Q: What does optB88-vdW//r2SCAN+rVV10 give for the reaction [C2H5O]* + Ru(chd)(CO)3 → [C2H5O]Ru(chd)(CO)2* + CO (Ru(chd)(CO)3 = tricarbonyl(1,3-cyclohexadiene)ruthenium) at a full inhibitor layer of ethanol (bound by EtOH → C2H5O* + ½ H2; 5.7 per nm²), less one molecule per cell, on bare Ru(0001) (1.57 nm² cell) (remark: not checked against measurements; from a constrained structure, not a true saddle; the top may be a constrained point on the way into the layer)?
A: The transition-state energy (relative to the separated reactants) is 0.16 eV.

Q: What does ωB97M-V//r2SCAN+rVV10 give for the reaction N-[C3H7Cl2Si]* + HfCl4 → N-HfCl3* + [C3H7Cl2Si]Cl at a full inhibitor layer of trichloro(propyl)silane (bound by Si(nPr)Cl3 + H* → SiC3H7Cl2* + HCl; 2.6 per nm²) on amorphous Si3N4 with 4.3 NH2 and 4.3 NH per nm² (1.16 nm² cell) (remark: not checked against measurements; a higher saddle may lie on the way; its edge-sharing tetrahedra may be unusually reactive; one patch of a glass that a learned potential made; the slab has a lower form)?
A: The transition-state energy (relative to the separated reactants) is 2.14 eV and the activation barrier (from the adsorbed state) is 2.92 eV.

Task: estimate the rev-vdW-DF2//r2SCAN+rVV10 result for the reaction HfCl4 → HfCl3* + Cl* at a full inhibitor layer of hexanethiol (bound by HexSH → C6H13S* + ½ H2; 6.1 per nm²), less one molecule per cell, on bare W(110) (1.48 nm² cell) (remark: not checked against measurements; from a constrained structure, not a true saddle; the inhibitors move aside, over an unknown barrier; the reference layer relaxed to a lower form; the top may be a constrained point on the way into the layer).
Answer: transition-state energy (relative to the separated reactants) 1.29 eV and shift of the transition-state energy by the inhibitor (inhibited less uninhibited surface, each at its best site) 3.90 eV

Task: estimate the HSE06-D3(BJ)//r2SCAN+rVV10 result for the reaction [C6H5O]* + MoO2Cl2 → Cl* + [C6H5O]MoO2Cl at a full inhibitor layer of phenol (bound by phenol + OH* → C6H5O* + H2O; 3.6 per nm²) on amorphous Al$_2$O$_3$ film surface with an areal OH density of 7.2/nm² (1.11 nm² cell) (remark: not checked against measurements; from a constrained structure, not a true saddle; one patch of a glass that a learned potential made; the products lie above the transition state; the slab has a lower form).
Answer: transition-state energy (relative to the separated reactants) 0.12 eV

Task: estimate the rev-vdW-DF2//r2SCAN+rVV10 result for the reaction [C2HN3]H* + RuO4 → [C2HN3]ORuO2(OH)* at a full inhibitor layer of 1,2,4-triazole (bound by triazole + OH* → C2H2N3* + H2O; 3.4 per nm²), less one molecule per cell, on amorphous SiO$_2$ film surface with an areal OH density of 4.1/nm² (1.45 nm² cell) (remark: not checked against measurements; from a constrained structure, not a true saddle; one patch of a glass that a learned potential made; the slab has a lower form).
Answer: transition-state energy (relative to the separated reactants) 0.62 eV and activation barrier (from the adsorbed state) 1.02 eV

Q: What does r2SCAN+rVV10 give for the reaction O-H* + Hf(NMe2)4 → O-Hf(NMe2)3* + HNMe2 (Hf(NMe2)4 = tetrakis(dimethylamido)hafnium) at a full inhibitor layer of 1,3-dimethylimidazol-2-ylidene (bound by IMe + H* → C5H9N2*; 0.8 per nm²) on amorphous HfO$_2$ film surface with an areal OH density of 6.7/nm² (1.19 nm² cell) (remark: not checked against measurements; one patch of a glass that a learned potential made)?
A: The transition-state energy (relative to the separated reactants) is -2.05 eV, the shift of the transition-state energy by the inhibitor (inhibited less uninhibited surface, each at its best site) is 0.00 eV, the reaction energy (from the separated reactants to the adsorbed products) is -3.38 eV and the reaction energy (from the separated reactants to the separated products) is -2.26 eV.

Q: What does r2SCAN+rVV10 give for the reaction [C6H6N]* + Ru(tmm)(CO)3 → [C6H6N]Ru(tmm)(CO)2* + CO (Ru(tmm)(CO)3 = tricarbonyl(trimethylenemethane)ruthenium) at a full inhibitor layer of aniline (bound by aniline + OH* → C6H6N* + H2O; 2.3 per nm²) on hydroxylated m-ZrO$_2$(-111) surface (4.5 bridging OH/nm²) (1.33 nm² cell) (remark: not checked against measurements; an unconfirmed saddle)?
A: The transition-state energy (relative to the separated reactants) is 1.16 eV and the activation barrier (from the adsorbed state) is 2.04 eV.

Task: estimate the optB88-vdW//r2SCAN+rVV10 result for the reaction Mo(NtBu)2(NMe2)2 → Mo(NtBu)(NMe2)2* + NtBu* (Mo(NtBu)2(NMe2)2 = bis(tert-butylimido)bis(dimethylamido)molybdenum) at a full inhibitor layer of 3-hexyne (bound by hexyne → C6H9* + ½ H2; 3.3 per nm²), less one molecule per cell, on bare Mo(110) slab (1.54 nm² cell) (remark: not checked against measurements; a higher saddle may lie on the way; from a constrained structure, not a true saddle; the inhibitors move aside, over an unknown barrier).
Answer: transition-state energy (relative to the separated reactants) 2.33 eV, activation barrier (from the adsorbed state) 3.50 eV and shift of the transition-state energy by the inhibitor (inhibited less uninhibited surface, each at its best site) 6.55 eV